## pristine GaP(110) surface, etch step CH3Cl(g) → CH3 (on 1 P) + Cl (on 1 Ga) (CH3Cl breaking its C-Cl bond), lateral cell area of 1.25 nm²
transition-state theory on HSE06-D3(BJ)//r2SCAN+rVV10 results
remark: not checked against measurements
log10 r (r in s⁻¹ per free site) from the gas phase at 1 Torr, 25 °C: -1.5
log10 r (r in s⁻¹ per free site) from the gas phase at 1 Torr, 250 °C: -0.1
log10 r (r in s⁻¹ per free site) from the gas phase at 1 Torr, 600 °C: 0.8
log10 k (k in s⁻¹) at 25 °C, starting from the adsorbed state: -0.9
log10 k (k in s⁻¹) at 250 °C, starting from the adsorbed state: 4.6
log10 k (k in s⁻¹) at 600 °C, starting from the adsorbed state: 7.6

## reaction ScBr3* + Al* → ScBr2* + AlBr* on Al/Sc-terminated Al3Sc(111) precovered with 16.4 Al per nm², simulation cell of 1.16 nm² in the surface plane
RPBE//rev-vdW-DF2 results
remark: the surface itself rearranges; the layer rearranges into a lower form than its reference
change in transition-state energy from the clean surface, with both energies relative to the gas: 0.36 eV

## bare Si0.5Ge0.5(100), with buckled dimers (p(2×2)), etch step (*Ge)2(*SiCl)GeCl → the surface without it + GeCl2(g) (GeCl2 leaving, with its neighbour's Cl; once the site has reacted with 1 Cl2), 1.22 nm² cell
r2SCAN+rVV10 results
remark: its k-points omit Γ, so the gap may be too wide; one random arrangement of the alloy
slab HOMO energy vs. vacuum before the reaction step: -5.67 eV
vacuum-aligned LUMO level of the starting slab: -5.00 eV

## AlN, defect pair of carbon on the nitrogen site and yttrium on the aluminum site, charge 0, spin 1/2, about C3v symmetry, nucleus: Y with 4 N at 2.16 to 2.98 Å and 1 C at 2.22 Å, part of the defect, 2.22 Å from the atom with the most spin
HSE results
local spin population from Voronoi analysis: 0.105 electrons
integrated s spin density inside the atomic PAW sphere: 0.024 electrons
p-orbital spin population in the atom's PAW sphere: 0.074 electrons
Nd↑ − Nd↓ in the atom's PAW sphere: 0.113 electrons
f component of the site's PAW-sphere spin magnetisation: 0.009 electrons

## TiC in Fm-3m, argon interstitial defect, alternative low-energy site, Ar kicks out a host C atom and occupies its site, coordinated by 6 Ti and 13 C, 0.06 Å from the nearest ideal C position, with host C displaced off-lattice
PBEsol on rescaled r2SCAN geometries results
remark: not checked against measurements; the lowest interstitial has a host atom off its site, which may take a high barrier to reach
ZPE-uncorrected site energy measured from the r2SCAN-preferred argon site (coordination of 6 Ti and 4 C, host carbon displaced off the lattice sites): 0.33 eV

## Pt2Si in I4/mmm, substrate-free layer, 0.61 nm thick, parallel to the (112) plane, 3-layer slab at 300 K, current in the [11-1] direction
RPBE on rescaled r2SCAN geometries results
remark: not checked against measurements
ballistic conductance per unit width for a Fermi level shift of -0.2 eV: 4.90 G₀/nm
ballistic conductance per unit width for a Fermi level shift of -0.1 eV: 5.13 G₀/nm
ballistic conductance per unit width for a Fermi level shift of +0.1 eV: 6.14 G₀/nm
ballistic conductance per unit width for a Fermi level shift of +0.2 eV: 6.64 G₀/nm

## the aqueous oxidation of the Si-H bond of Si(OH)-H on an edge of a ten-atom cage cut from silicon and capped with H, as on a (100) face (a cluster model of silicon) by peracetic acid with HF, 3 further explicit waters, etchant at 1 mol/L, its parts already together, multistep oxidation
ωB97M-V/SMD//B3LYP-D4 results
remark: this method missed its lab check
Gibbs free energy of activation ΔG‡ at 25 °C for the greatest climb from the reactants or any previously reached minimum: 100.2 kJ/mol
log10 of the Eyring rate constant per bond (s⁻¹) at 25 °C and 1 M preassociated etchant: -4.8

## Ta in Im-3m, interstitial O next to a vacancy of Ta
LAK + defect scattering theory results
Δρ0/c in the dilute limit: 9.34 μΩ cm per at.%

## amorphous ternary oxide containing indium and gallium in a mole ratio of 1 to 2, O atom (bonded to 2 In and 1 Ga; 3.38 Å from the defect) at interstitial H (charge +1; as a hydroxyl; nearest metals Ga at 2.5 Å, In at 2.6 Å, Ga at 2.6 Å, In at 2.7 Å and In at 2.9 Å)
r²SCAN results
remark: not checked against measurements; a learned potential made the glass; without the cell's charged background, about 0.2 eV higher per unit of positive charge; with the core hole its sign may differ
initial-state O 1s binding energy relative to the average for oxygen in the defect-free film: 0.34 eV
initial-state O 1s core-level binding energy shift relative to the same atom in the defect-free structure: 0.07 eV

## reaction Ir(CH2CHCHCH2)Cp(g) + 2/11 (CH3)3CNH2(g) → Ir(s) + CpH(g) + 25/22 CH2CHCHCH2(g) + 2/11 HCN(g)
RPBE//rev-vdW-DF2 results
remark: this method missed its lab check, putting depositions too far uphill
electronic reaction energy ΔEr: 0.02 eV
Gibbs free energy change at 200 °C for gaseous reactants and products each at 1 bar: -1.08 eV
Gibbs free energy change at 300 °C for gaseous reactants and products each at 1 bar: -1.29 eV
Gibbs free energy change at 400 °C for gaseous reactants and products each at 1 bar: -1.50 eV

## H-covered InP(001)-2×2, reaction In(CH3)3(g) + H* → In(CH3)2* + CH4(g) (exchange with a surface group; the molecule's C atom bonds to the surface group's H atom, and the rest of the molecule stays on the surface) at a surface P atom, one H on each dimer, 1.39 nm² cell
r2SCAN+rVV10 results
remark: not checked against measurements
reaction energy ΔE, separated reactants → separated products, at the most favorable site found: -1.75 eV
energy of reaction from isolated reactants to adsorbed products, before any product desorbs: -1.91 eV
energy cost of desorbing the gaseous product from the surface: 0.23 eV

## bare 4H-SiC(11-20), O atom (in C2H3O2; bonded to C, and to Si of the surface; one of 2 alike) of reacted acetic acid (split into C2H3O2 (on C and Si) and H (on C)), coverage 0.93 per nm²
PBEsol ΔSCF on r2SCAN+rVV10 geometries results
remark: not checked against measurements; other products may be lower
O 1s XPS chemical shift referenced to the O atom bonded to C in the free AcOH molecule: -1.55 eV